Calculated properties

Crystal; Space group; Method; Result
FeCoPt2; #139; r2SCAN; "field gradient Vzz (Pt) 7.44 ×10²¹ V/m²; field gradient's asymmetry (Pt) 0.00"
Pd2Cu2AgAu2; #12; r2SCAN; "field gradient Vzz (Au) -5.76 ×10²¹ V/m²; field gradient's asymmetry (Au) 0.24"
SrRhPtSn2; #129; r2SCAN; "field gradient Vzz (Pt) -6.66 ×10²¹ V/m²; field gradient's asymmetry (Pt) 0.00"
Ca2YPt; #38; r2SCAN; "field gradient Vzz (Pt) -14.7 ×10²¹ V/m²; field gradient's asymmetry (Pt) 0.02"